GdSn3 in P4/mmm, -1.5% strain along [110], no Poisson relaxation by CHGNet 0.3.0 (machine-learned potential) => energy relative to the unstrained cell 1.541 meV/atom, uniaxial stress, positive in tension -1.254 GPa
AgCrPd2 in P4/mmm, under 16 GPa by PET-OMat-S (machine-learned potential) => volume 14.1 Å³/atom
Pb5HgSeTe5 in P3m1 by PET-OMAD-S (machine-learned potential) => formation energy -0.32 eV/atom
CaPb2Te3 in C2/c by PET-MAD-S 1.6 (machine-learned potential) => shear modulus (Hill average) 21.28 GPa, Young's modulus (Hill average) 54.08 GPa, highest zone-centre vibration of the computed cell 161.1 cm⁻¹, energy relative to the Immm order -0.288 meV/atom, Poisson's ratio (Hill average) 0.271, longitudinal speed of sound in a polycrystal 3.161 km/s
CuGaHf in P-62m by MACE-MPA-0 (machine-learned potential) => formation energy -0.38 eV/atom
MoRu5Si4 in P4/mmm by DFT (r2SCAN) (remark: without LO-TO splitting) => highest zone-center phonon frequency 467 cm-1
Ni3RuY4 in I4/mmm by hybrid DFT (HSE06) => theoretical band gap 0.00 eV
Al7P5As2 in R3m by MACE-MPA-0 (machine-learned potential) => bulk modulus 92 GPa
Mg2PbTe4Zn in Pm by DFT (PBEsol) => mean electron effective mass 0.43 m_e
AgCuPbY in F-43m by PET-OMat-S (machine-learned potential) (remark: without LO-TO splitting) => highest zone-center phonon frequency 144 cm-1
BaO4Sr in C2/m, under 4 GPa by PBEsol+D3(BJ) => volume 14.2 Å³/atom
Cd4SSe3 in Pmm2 by DFT (PBEsol) => volume 27.2 Å³/atom
B3Co2 in P63/mmc, at the lattice parameters of Ru2B3 by HISS => theoretical band gap 0.00 eV
Al2AuPd in Fm-3m by hybrid DFT (HSE06) (remark: doubtful: it includes the strain energy of another functional's geometry) => formation energy -0.68 eV/atom
BaCaO6Zr2 in P4/mmm by evGW0@r2SCAN => theoretical band gap 5.23 eV
C12H4I4O2S4 in P-1 by rVV10 (remark: without LO-TO splitting) => highest zone-center phonon frequency 3143 cm-1
C8H6Se2 in P21/c by GLLB-SC => theoretical band gap 3.67 eV
F5Na in I41/amd, under 10 GPa by DFT (r2SCAN) => change in volume -16.82 %
Hg4ZnSe2Te3 in R3m, +1.5% shear strain between [0001] and [1-100] by DFT (r2SCAN) => mean distance to the nearest neighbour 2.716 Å, shortest distance from Hg to its first shell of neighbours 2.660 Å, longest distance from Hg to its first shell of neighbours 2.811 Å
BeMgO4Zn2 in I-42m by DFT (PBEsol) (remark: without LO-TO splitting) => highest zone-center phonon frequency 658 cm-1
Li2TeCl6 in P-31m, +4.5% uniaxial strain along [1-100], other dimensions held by rev-vdW-DF2 => energy relative to the unstrained cell 5.549 meV/atom, uniaxial stress, positive in tension 1.576 GPa
CaCdNb4O12 in C2/m, uniaxial strain ∥ [010]: -0.5% by DFT (PBEsol) => theoretical smallest direct gap 3.296 eV
ClMnO3 in Cmc21, under 2 GPa by HSE06+D3 => theoretical band gap 3.03 eV
AsP3S6 in P21/m by rev-vdW-DF2 => formation energy -0.15 eV/atom
CGe6PbSi6 in Cm by PET-OMAD-S (machine-learned potential) => formation energy 0.18 eV/atom
WVO4 in I41md by DFT (r2SCAN) => volume 10.5 Å³/atom
NiPt3 in P4/nmm by PET-OMat-S (machine-learned potential) => volume 14.4 Å³/atom
As6Cu4N12O in I-43m, at the lattice parameters of Cu4P6N12O by DFT (PBEsol) => theoretical band gap 0.00 eV
hexagonal CrSi2, biaxially strained by +1.5% in the (0001) plane, cell otherwise fixed by LC-ωPBE => theoretical smallest direct gap 6.096 eV; vs experiment: unstrained CrSi2 (P6222): smallest direct gap = 0.67 eV (optical absorption)
BaO5Ti2 in Pnma, +1.6% strain along [010], no Poisson relaxation by B1WC => theoretical smallest direct gap 4.459 eV
LuTaSe4 in P2/c, at 1 GPa by hybrid DFT (HSE06) => volume 24.1 Å³/atom
FeLuSi in P-62m by DFT (PBEsol) => volume 15.8 Å³/atom